First-principles data

reduced-density amorphous InGaZnO₄ (ρ = 5.53 g cm⁻³), O atom (bonded to 3 In and 1 Ga; 3.15 Å from the defect) at an O vacancy holding one H (charge +1; as H on metal; the missing O was bonded to 2 In and 1 Zn; nearest metals In at 2.1 Å, In at 2.1 Å, Zn at 2.7 Å, Zn at 3.6 Å and Zn at 3.6 Å) / LAK on r2SCAN geometries (remark: such values missed their lab check; a learned potential made the glass) / ¹⁷O NMR quadrupolar coupling parameter C_Q -2.46 MHz